Within r²SCAN ΔSCF on r²SCAN+rVV10 geometries, a surface N atom (bonded to 2 Si, and to In of the adsorbate; 1.4 Å below the adsorbate-free surface's top heavy atom) beside the adsorbed product of the step N-H* + InMe3 → N-InMe2* + CH4 on β-Si3N4(0001) with 6.0 NH2 and 6.0 NH per nm² (coverage 0.67 per nm²) (remark: its lab check passed, but had no case like this; the product may have lower forms) is found to have a core-level N 1s binding energy (from the vacuum level of the adsorbate-free surface, calibrated to one measured line) of 399.66 eV, a core-level N 1s binding-energy shift (relative to the substrate's own line) of -0.76 eV, an initial-state part of the N 1s shift (relative to the substrate's own line) of -0.54 eV and a final-state (screening) part of the N 1s shift (relative to the substrate's own line) of -0.22 eV.
An N atom (bonded to 2 H and N, and to W of the surface; one of 2 alike) of intact adsorbed N2H4 on W(110) (clean surface) (adsorbate coverage of 0.88 per nm²) was studied in r²SCAN ΔSCF on r²SCAN+rVV10 geometries (remark: its lab check passed, but had no case like this), where its core-level N 1s binding energy (from the Fermi level, calibrated to one measured line) equals 401.26 eV.
Within HSE06 ΔSCF on r²SCAN+rVV10 geometries, an N atom (in CH4Cl2HfN; bonded to H, C and Hf; accepting an H bond from O) of the adsorbed product of the step O-HfCl3* + MeNH2 → O-HfCl2(NHMe)* + HCl (earlier: HfCl4 binds at O-H and loses Cl as HCl) on SiO2(101) (α-cristobalite, single SiOH: 4.9 nm⁻²) (adsorbate coverage of 0.61 per nm²) (remark: its lab check passed, but had no case like this; the product may have lower forms) is found to have a core-level N 1s binding energy (from the vacuum level of the adsorbate-free surface, calibrated to one measured line) of 403.82 eV.
Within PBEsol ΔSCF on r²SCAN+rVV10 geometries, an N atom (in C6H18HfN3; bonded to 2 C and Hf) of the adsorbed product of the step Hf(NMe2)4 → Hf(NMe2)3* + NMe2* on Ir(111) (clean surface) (adsorbate coverage of 0.98 per nm²) (remark: its lab check passed, but had no case like this; the product may have lower forms; the hole is probably overscreened in this small cell) is found to have a core-level N 1s binding energy (from the Fermi level, calibrated to one measured line) of 398.13 eV.
An N atom (in N2; bonded to N, and to Rh of the surface) of reacted N2O (split into N2 (on Rh) and O (on Rh)) on bare Rh(111) (coverage 1.01 per nm²) was studied in r²SCAN ΔSCF on r²SCAN+rVV10 geometries (remark: other products may be lower), where its core-level N 1s binding energy (from the Fermi level, calibrated to one measured line) equals 400.51 eV.
An N atom (bonded to 2 C and Hf; one of 2 alike) of intact adsorbed Hf(NMe2)4 on Al(111) (clean surface) (adsorbate coverage of 0.91 per nm²) was studied in PBEsol ΔSCF on r²SCAN+rVV10 geometries (remark: its lab check passed, but had no case like this; the hole is probably overscreened in this small cell; a charge-transfer final state, so the main line may lie higher), where its core-level N 1s binding energy (from the Fermi level, calibrated to one measured line) equals 398.77 eV.
Within r²SCAN ΔSCF on r²SCAN+rVV10 geometries, an N atom (in C10H31N5Ta; bonded to H, 2 C and Ta; donating an H bond to O) of reacted Ta(NMe2)5 (turned into C10H31N5Ta (with H from the slab, on Ga and O)) on a-InGaZnO4 functionalized with OH at 6.9 groups/nm² (adsorbate coverage of 0.86 per nm²) (remark: its lab check passed, but had no case like this; one small patch, and a learned potential made the glass; the surface is metastable, as it has a lower form; other products may be lower) is found to have a core-level N 1s binding energy (from the vacuum level of the adsorbate-free surface, calibrated to one measured line) of 403.86 eV.
Within PBEsol ΔSCF on r²SCAN+rVV10 geometries, a surface N atom (bonded to 2 H and Al, and to Al of the adsorbate; donating 2 H bonds to N; level with the adsorbate-free surface's top heavy atom) beside the adsorbed product of the step N-H* + AlMe2Cl → N-AlMeCl* + CH4 on NH2/H-terminated AlN(10-10) (one NH2 on each top-layer Al, one H on each top-layer N) (adsorbate coverage of 1.08 per nm²) (remark: its lab check passed, but had no case like this; the product may have lower forms) is found to have a core-level N 1s binding energy (from the vacuum level of the adsorbate-free surface, calibrated to one measured line) of 402.69 eV and a core-level N 1s binding-energy shift (relative to the substrate's own line) of 1.75 eV.
Within PBEsol ΔSCF on r²SCAN+rVV10 geometries, a surface N atom (bonded to 6 Ti; 2.3 Å below the surface's top heavy atom; one of 12 alike) of TiN(111), with a full layer of NH in the places of the next N (remark: its lab check passed, but had no case like this; an idealized termination) is found to have a core-level N 1s binding energy (from the Fermi level, calibrated to one measured line) of 397.33 eV and a core-level N 1s binding-energy shift (relative to the substrate's own line) of -0.11 eV.
Within PBEsol ΔSCF on r²SCAN+rVV10 geometries, an N atom (bonded to 2 C) of gaseous N,N'-dimethylacetamidine (HMe-amd) (in the isolated-molecule limit) is found to have a core-level N 1s binding energy (from the vacuum level, calibrated to one measured line) of 403.23 eV and a core-level N 1s binding-energy shift (relative to N bonded to 3 H in gaseous NH3) of -2.29 eV.
Within LAK ΔSCF on r²SCAN geometries, an N atom (bonded to 5 Ti at 2.06 to 2.15 Å; 3.1 Å from the defect's centre; in the electrode's outer plane) at F on O's site (1.9 Å into the amorphous HfO2 from the electrode's outer plane) in a stack of TiN(001)/amorphous HfO2/TiN(001) with an excess of 5.2 O atoms nm⁻² (remark: atoms' shifts narrowly missed their lab check; one small model of the interface; the stack has a lower, rebuilt form) is found to have a core-level N 1s binding energy (from the Fermi level, calibrated to one measured line) of 396.55 eV and a core-level N 1s binding-energy shift (relative to the mean line inside the electrode without the defect) of -0.69 eV.
An N atom (bonded to 3 Si) of intact adsorbed trisilylamine on 0.5 ML O(3-fold hollow)/Mo(110)-(2×1) (adsorbate coverage of 0.89 per nm²) was studied in RPBE ΔSCF on r²SCAN+rVV10 geometries (remark: its lab check passed, but had no case like this; at best metastable, as a reacted form is lower), where its core-level N 1s binding energy (from the Fermi level, calibrated to one measured line) equals 398.11 eV.
An N atom (in C2H6N; bonded to 2 C, and to 2 Pd of the surface) of the adsorbed product of the step SiMe3(NMe2) → SiMe3* + NMe2* on Pd(111) (clean surface) (adsorbate coverage of 0.95 per nm²) was studied in r²SCAN ΔSCF on r²SCAN+rVV10 geometries (remark: its lab check passed, but had no case like this; the product may have lower forms), where its core-level N 1s binding energy (from the Fermi level, calibrated to one measured line) equals 397.94 eV.
An N atom (bonded to 2 C and Si, and to Ru of the surface) of intact adsorbed trimethyl(pyrrolidino)silane on Ru(0001) (clean surface) (adsorbate coverage of 0.99 per nm²) was studied in r²SCAN ΔSCF on r²SCAN+rVV10 geometries (remark: its lab check passed, but had no case like this), where its core-level N 1s binding energy (from the Fermi level, calibrated to one measured line) equals 399.06 eV.
Within r²SCAN ΔSCF, the mean line of the regular N atoms inside the electrode in a stack of amorphous SiO2 between TiN(001) electrodes with 1.7 more O per nm² (remark: one small model of the interface) is found to have a core-level N 1s binding energy (from the Fermi level, calibrated to one measured line) of 397.22 eV.
A surface N atom (bonded to H and 3 Ga; donating an H bond to N; 1.8 Å below the surface's top heavy atom; one of 6 alike) of NH2/H-terminated GaN(10-10) (one NH2 on each top-layer Ga, one H on each top-layer N) was studied in r²SCAN ΔSCF on r²SCAN+rVV10 geometries (remark: its lab check passed, but had no case like this), where its core-level N 1s binding energy (from the vacuum level, calibrated to one measured line) equals 401.97 eV, its core-level N 1s binding-energy shift (relative to the substrate's own line) equals 0.90 eV, its initial-state part of the N 1s shift (relative to the substrate's own line) equals 0.29 eV and its final-state (screening) part of the N 1s shift (relative to the substrate's own line) equals 0.61 eV.
An N atom (bonded to 3 C) of gaseous triethylamine (NEt3) (in the isolated-molecule limit) was studied in HSE06 ΔSCF on r²SCAN+rVV10 geometries, where its core-level N 1s binding energy (from the vacuum level, calibrated to one measured line) equals 404.23 eV and its core-level N 1s binding-energy shift (relative to N bonded to 3 H in gaseous NH3) equals -1.29 eV.
Within HSE06 ΔSCF on r²SCAN+rVV10 geometries, an N atom (bonded to 2 C and Zr, and to Hf of the surface; one of 2 alike) of intact adsorbed Zr(NMe2)4 on hydroxylated monoclinic HfO2(-111), with 2.3 terminal OH and 2.3 bridging OH per nm² (coverage 0.76 per nm²) (remark: its lab check passed, but had no case like this; at best metastable, as a reacted form is lower) is found to have a core-level N 1s binding energy (from the vacuum level of the adsorbate-free surface, calibrated to one measured line) of 402.84 eV.
Within PBEsol ΔSCF on r²SCAN+rVV10 geometries, an N atom (bonded to 2 C and Ta; one of 3 alike) of intact adsorbed Ta(NMe2)5 on bare Si(100), with buckled dimers (p(2×2)) (coverage 0.85 per nm²) (remark: its lab check passed, but had no case like this; partly dissociated, with a bond stretched by over 18%; at best metastable, as a reacted form is lower; less sure, as electrons probably drifted into a level that the hole pulls down) is found to have a core-level N 1s binding energy (from the vacuum level of the adsorbate-free surface, calibrated to one measured line) of 404.85 eV.
An N atom (bonded to 2 C) of gaseous imidazole (in the isolated-molecule limit) was studied in HSE06 ΔSCF on r²SCAN+rVV10 geometries, where its core-level N 1s binding energy (from the vacuum level, calibrated to one measured line) equals 404.38 eV and its core-level N 1s binding-energy shift (relative to N bonded to 3 H in gaseous NH3) equals -1.14 eV.
An N atom (in C5H9N2, which has no bond to the surface; bonded to 3 C; one of 2 alike) of reacted 1,3-dimethylimidazol-2-ylidene (turned into C5H9N2 (with H from the slab, with no bond to the surface)) on 4H-SiC(0001) surface functionalized with one OH at each top-layer Si site (adsorbate coverage of 1.02 per nm²) was studied in PBEsol ΔSCF on r²SCAN+rVV10 geometries (remark: an idealized termination; other products may be lower; less sure, as electrons probably drifted into a level that the hole pulls down), where its core-level N 1s binding energy (from the vacuum level of the adsorbate-free surface, calibrated to one measured line) equals 407.58 eV.
Within PBEsol ΔSCF on r²SCAN+rVV10 geometries, an N atom (in C2H6N; bonded to 2 C, and to Al of the surface) of the adsorbed product of the step SiMe3(NMe2) → SiMe3* + NMe2* on pristine α-Al2O3(0001) (adsorbate coverage of 0.73 per nm²) (remark: its lab check passed, but had no case like this; the product may have lower forms) is found to have a core-level N 1s binding energy (from the vacuum level of the adsorbate-free surface, calibrated to one measured line) of 401.57 eV.
Within RPBE ΔSCF on r²SCAN+rVV10 geometries, a surface N atom (bonded to 4 Ta, and to Si of the adsorbate; 0.3 Å above the adsorbate-free surface's top heavy atom) beside intact adsorbed SiMe2(NMe2)2 on clean, distorted cubic TaN(100) surface (adsorbate coverage of 0.65 per nm²) (remark: its lab check passed, but had no case like this; the thin slab distorts; the surface is metastable, as it has a lower form; partly dissociated, with a bond stretched by over 18%; the slab is probably too thin, so it may be 0.4 eV off) is found to have a core-level N 1s binding energy (from the Fermi level, calibrated to one measured line) of 398.12 eV and a core-level N 1s binding-energy shift (relative to the substrate's own line) of -0.33 eV.
Within HSE06 ΔSCF, an added N atom (bonded to 1 O at 1.54 Å, 1 Al at 1.87 Å, 1 Ga at 2.04 Å and 1 In at 2.27 Å; 0.1 Å into the amorphous InGaZnO4 from the interface) at an O vacancy with added N (charge +1; 0.1 Å into the amorphous InGaZnO4 from the interface) in a stack of amorphous Al2O3 on amorphous InGaZnO4 (remark: atoms' shifts narrowly missed their lab check; one small model of the interface; includes a wider rearrangement of the stack) is found to have a core-level N 1s binding energy (from the valence band maximum of amorphous InGaZnO4, calibrated to one measured line) of 396.71 eV.
Within PBEsol ΔSCF on r²SCAN+rVV10 geometries, an N atom (in C6H18HfN3; bonded to 2 C and Hf, and to Zr of the surface; one of 2 alike) of the adsorbed product of the step O-H* + Hf(NMe2)4 → O-Hf(NMe2)3* + HNMe2 on hydroxylated m-ZrO2(-111) slab with 4.5 bridge-bonded OH per nm² of surface (adsorbate coverage of 0.75 per nm²) (remark: its lab check passed, but had no case like this; the product may have lower forms) is found to have a core-level N 1s binding energy (from the vacuum level of the adsorbate-free surface, calibrated to one measured line) of 402.83 eV.
An N atom (in C2H6N; bonded to 2 C, and to Ge of the surface) of the adsorbed product of the step SiMe3(NMe2) → SiMe3* + NMe2* on clean Ge(100)-p(2×2) surface with asymmetric dimers (adsorbate coverage of 0.78 per nm²) was studied in HSE06 ΔSCF on r²SCAN+rVV10 geometries (remark: its lab check passed, but had no case like this; the product may have lower forms), where its core-level N 1s binding energy (from the vacuum level of the adsorbate-free surface, calibrated to one measured line) equals 402.45 eV.
An N atom (in C8H24N4Ta; bonded to 2 C and Ta, and to Ru of the surface; one of 2 alike) of reacted Ta(NMe2)5 (split into C8H24N4Ta (on Al and Ru), C2H5N (on Al and Ru) and H (on Ru)) on RuAl(110) (clean surface) (adsorbate coverage of 1.00 per nm²) was studied in PBEsol ΔSCF on r²SCAN+rVV10 geometries (remark: its lab check passed, but had no case like this; other products may be lower), where its core-level N 1s binding energy (from the Fermi level, calibrated to one measured line) equals 398.70 eV.
An N atom (bonded to 6 Ti at 2.10 to 2.12 Å; 4.3 Å into the electrode from the electrode's outer plane) in a stack of TiN(001)/amorphous ZrO2/TiN(001) with an excess of 5.2 O atoms nm⁻² was studied in r²SCAN ΔSCF (remark: atoms' shifts narrowly missed their lab check; one small model of the interface), where its core-level N 1s binding energy (from the Fermi level, calibrated to one measured line) equals 397.27 eV and its core-level N 1s binding-energy shift (relative to the mean line inside the electrode) equals 0.00 eV.
Within RPBE ΔSCF on r²SCAN+rVV10 geometries, an N atom (bonded to 2 C and Si; one of 2 alike) of gaseous bis(dimethylamino)silane (SiH2(NMe2)2) (in the isolated-molecule limit) is found to have a core-level N 1s binding energy (from the vacuum level, calibrated to one measured line) of 403.94 eV and a core-level N 1s binding-energy shift (relative to N bonded to 3 H in gaseous NH3) of -1.58 eV.